DFT results

| Compound | Case | Method | Remark | Result |
|---|---|---|---|---|
| α-cristobalite SiO2(101) with 4.9 single silanols per nm² | reaction Sn-O-H* + ZnEt2 → Sn-O-ZnEt* + C2H6 (next cycle's ligand exchange; following O-H* + SnCl4 → O-SnCl3* + HCl and then O-SnCl3* + H2O → O-SnCl2(OH)* + HCl and then O-SnCl2(OH)* + H2O → O-SnCl(OH)2* + HCl and then O-SnCl(OH)2* + H2O → O-Sn(OH)3* + HCl; the grafted Sn is bonded to one O and one OH of the surface), 1.63 nm² cell | transition-state theory on rev-vdW-DF2//r2SCAN+rVV10 | r2SCAN+rVV10 missed its lab check on barriers; the starting surface has a lower form | log10 of the rate constant of crossing the barrier in s⁻¹ (from the adsorbed state, 300 °C) 8.3; log10 of the rate constant of crossing the barrier in s⁻¹ (from the adsorbed state, 400 °C) 9.0 |
| Si(111), with one OH on each top Si atom | reaction O-H* + SiH3(NiPr2) → O-SiH3* + HNiPr2 (first ligand exchange), 1.15 nm² cell | transition-state theory on HSE06-D3(BJ)//r2SCAN+rVV10 | r2SCAN+rVV10 missed its lab check on barriers | log10 of the rate constant of crossing the barrier in s⁻¹ (from the adsorbed state, 100 °C) 6.1; log10 of the rate constant of crossing the barrier in s⁻¹ (from the adsorbed state, 200 °C) 7.3; log10 of the rate constant of crossing the barrier in s⁻¹ (from the adsorbed state, 300 °C) 8.1; log10 of the rate constant of crossing the barrier in s⁻¹ (from the adsorbed state, 400 °C) 8.7 |
| diamond(001)-2×1, otherwise covered with H | reaction PH2* → PH* + H* (decomposition of an adsorbed fragment; the group's H moves to a surface C atom that is bonded to its site) at the two atoms of one dimer (C-PH2 and bare C), periodic surface cell, 1.01 nm² | transition-state theory on RPBE//r2SCAN+rVV10 | r2SCAN+rVV10 missed its lab check on barriers | log10 of the rate constant of crossing the barrier in s⁻¹ (700 °C) 10.3; log10 of the rate constant of crossing the barrier in s⁻¹ (900 °C) 10.7; log10 of the rate constant of crossing the barrier in s⁻¹ (1100 °C) 11.1 |
| β-Si$_{3}$N$_{4}$(0001) surface with 6.0 NH$_{2}$ groups and 6.0 NH groups per nm² | etch step (*N)2(*NH)SiF + HCl(g) + NH3(g) → (*N)2SiClF···*NH2 + NH3(g) (HCl adding across the Si-N back bond (to *NH), with NH3 as the proton's relay), supercell cross-section 1.50 nm² | transition-state theory on rev-vdW-DF2//r2SCAN+rVV10 | r2SCAN+rVV10 missed its lab check on barriers; a higher saddle may lie on the way; a proton is already shared or passed in the adsorbed state; the saddle covers only a later part of the step | log10 of the rate constant of crossing the barrier in s⁻¹ (from the adsorbed state, 25 °C) -32.7; log10 of the rate constant of crossing the barrier in s⁻¹ (from the adsorbed state, 250 °C) -13.3; log10 of the rate constant of crossing the barrier in s⁻¹ (from the adsorbed state, 600 °C) -2.9 |
| hydroxylated α-Al2O3(0001), with 15.3 bridging OH per nm² | reaction O-AlMeCl* + O3 → O-AlCl(OOOMe)* (oxidant's insertion; following O-H* + AlMe2Cl → O-AlMeCl* + CH4; the grafted Al is bonded to one O and two OH of the surface), 1.37 nm² cell | transition-state theory on r2SCAN+rVV10 | not checked against measurements; a barrierless path may exist; a higher saddle may lie on the way; its electronic state is in doubt; one determinant describes ozone poorly; the saddle covers only a later part of the step | log10 of the rate constant of crossing the barrier in s⁻¹ (from the start of the path, 100 °C) 9.8; log10 of the rate constant of crossing the barrier in s⁻¹ (from the start of the path, 200 °C) 10.2; log10 of the rate constant of crossing the barrier in s⁻¹ (from the start of the path, 300 °C) 10.4; log10 of the rate constant of crossing the barrier in s⁻¹ (from the start of the path, 400 °C) 10.6 |
| H-terminated Ge(111) (one H per surface Ge atom) | etch step (*Ge)GeH(OH)2 → *GeH + Ge(OH)2(g) (Ge(OH)2 leaving), supercell cross-section 1.25 nm² | transition-state theory on HSE06-D3(BJ)//r2SCAN+rVV10 with a ωB97M-V cluster correction | r2SCAN+rVV10 missed its lab check on barriers | log10 of the rate constant of crossing the barrier in s⁻¹ (25 °C) -20.3; log10 of the rate constant of crossing the barrier in s⁻¹ (250 °C) -5.8; log10 of the rate constant of crossing the barrier in s⁻¹ (600 °C) 2.0 |
| Cu(111) clean surface | reaction AlMe* → Al* + Me* (further dissociation; following AlMe3 → AlMe2* + Me* and then AlMe2* → AlMe* + Me*; the grafted Al is bonded to three Cu of the surface), periodic surface cell, 0.88 nm² | transition-state theory on RPBE//r2SCAN+rVV10 | not checked against measurements | log10 of the rate constant of crossing the barrier in s⁻¹ (100 °C) -12.8; log10 of the rate constant of crossing the barrier in s⁻¹ (200 °C) -7.5; log10 of the rate constant of crossing the barrier in s⁻¹ (300 °C) -4.1; log10 of the rate constant of crossing the barrier in s⁻¹ (400 °C) -1.6 |
| otherwise Cl-covered Ge(001) with a (2×1) reconstruction | reaction Cl* + H* → HCl(g) (recombinative desorption) at the two atoms of one dimer (Ge-Cl and Sn-H), periodic surface cell, 2.56 nm² | transition-state theory on HSE06-D3(BJ)//r2SCAN+rVV10 with a ωB97M-V cluster correction | r2SCAN+rVV10 missed its lab check on barriers | log10 of the rate constant of crossing the barrier in s⁻¹ (300 °C) -1.7; log10 of the rate constant of crossing the barrier in s⁻¹ (400 °C) 0.5; log10 of the rate constant of crossing the barrier in s⁻¹ (500 °C) 2.1 |
| Nb(110) clean surface | reaction Ti(NMe2)4 → Ti(NMe2)3* + NMe2* (dissociative adsorption), periodic surface cell, 1.23 nm² | transition-state theory on rev-vdW-DF2//r2SCAN+rVV10 | r2SCAN+rVV10 missed its lab check on barriers; its electronic state is in doubt | log10 of the rate constant of crossing the barrier in s⁻¹ (from the adsorbed state, 100 °C) 6.2; log10 of the rate constant of crossing the barrier in s⁻¹ (from the adsorbed state, 200 °C) 7.6; log10 of the rate constant of crossing the barrier in s⁻¹ (from the adsorbed state, 300 °C) 8.4; log10 of the rate constant of crossing the barrier in s⁻¹ (from the adsorbed state, 400 °C) 9.0 |
| rutile-phase TiO$_{2}$(110) without adsorbates | reaction H2O → OH* + H* (dissociative adsorption), periodic surface cell, 1.15 nm² | transition-state theory on RPBE//r2SCAN+rVV10 | r2SCAN+rVV10 missed its lab check on barriers; sensitive to the slab's thickness | log10 of the rate constant of crossing the barrier in s⁻¹ (from the adsorbed state, 100 °C) 10.0; log10 of the rate constant of crossing the barrier in s⁻¹ (from the adsorbed state, 200 °C) 10.5; log10 of the rate constant of crossing the barrier in s⁻¹ (from the adsorbed state, 300 °C) 10.9; log10 of the rate constant of crossing the barrier in s⁻¹ (from the adsorbed state, 400 °C) 11.1 |
| pristine monoclinic ZrO$_{2}$($\bar{1}$11) | ligand transfer O* + TiF4 → O-TiF3* + F*, which hands F to a top Zr atom (originally bonded to 6 O), 1.33 nm^2 surface supercell | transition-state theory on rev-vdW-DF2//r2SCAN+rVV10 | not checked against measurements | log10 of the rate constant of crossing the barrier in s⁻¹ (from the adsorbed state, 150 °C) 10.8; log10 of the rate constant of crossing the barrier in s⁻¹ (from the adsorbed state, 250 °C) 11.4; log10 of the rate constant of crossing the barrier in s⁻¹ (from the adsorbed state, 350 °C) 11.7 |
| Ti(0001) with 3.4 Cl per nm² on its terrace | etch step *TiCl2 + *Cl → TiCl3(g) (the Ti is an adatom, and takes Cl from the terrace), 1.19 nm² cell | transition-state theory on r2SCAN+rVV10 | not checked against measurements; r2SCAN+rVV10's magnetism here may be an artefact; the products lie above the transition state | log10 of the rate constant of crossing the barrier in s⁻¹ (from an intermediate, 25 °C) 0.1; log10 of the rate constant of crossing the barrier in s⁻¹ (from an intermediate, 250 °C) 5.7; log10 of the rate constant of crossing the barrier in s⁻¹ (from an intermediate, 600 °C) 8.7 |